DFT results

Sr₃MgZn₂ (P4/mmm) / r2SCAN / ρλ along the worst axis 19.1 ×10⁻¹⁶ Ω m²